First-principles data

With r2SCAN+rVV10, we obtain for trigonal SiO2(10-10) covered by rhombohedral LaAlO3(10-14) a minimum distance across the interface d_min of 1.60 Å.
Calculations on TaIr6Ga (Fm-3m) with r2SCAN yield a bulk modulus of 325 GPa.
Calculations on I4/mcm CoSn2(110) on Pnma MoO3(100) with r2SCAN+rVV10 (remark: this method failed a lab check: work of separation) yield a work of separation of 0.656 J m⁻².
Calculations on Fm-3m Al(111) on R-3c Al2O3(01-12), fit 4 with r2SCAN+rVV10 (remark: this method failed a lab check: work of separation) yield a work of separation of 1.21 J m⁻².